DFT results

When LiVRuSi in #216 is calculated with r2SCAN meta-GGA, the enthalpy of formation is -0.54 eV/atom. When Rb3K2As4 in #12 is calculated with r2SCAN+rVV10, the enthalpy of formation is -0.57 eV/atom.